Computed values

We ran r²SCAN shifted to the HSE06 gap on Cm₂SeF₄ [R3̄m, #166] and found that its absorption threshold for vertical transitions at α = 1 μm⁻¹ is 4.39 eV, its computed energy difference ΔE (absorption onset minus band gap) is 0.00 eV, its absorption threshold for vertical transitions at α = 10 μm⁻¹ is 4.51 eV, its absorption coefficient at 589 nm from direct transitions is 0.00 per μm and its theoretical maximum power conversion efficiency of a 0.5 μm thick solar cell from direct absorption is 0.0 %.